cubic Y2O3 (Ia-3), Al-F pair (Al_Y–F_O), most favourable atomic arrangement for each defect charge by hybrid DFT (HSE06) (remark: the supercell may bias an open shell's anisotropy; its two charges lie on unlike sites or axes; a charge isn't stable at this strain; not checked against measurements) => thermodynamic transition level ε(0/-1) relative to the valence band maximum at a hydrostatic volumetric strain of +1.5% 4.929 eV, thermodynamic transition level 0/-1 above the valence band edge for +2% biaxial strain on (001), in the most stable defect orientation 4.811 eV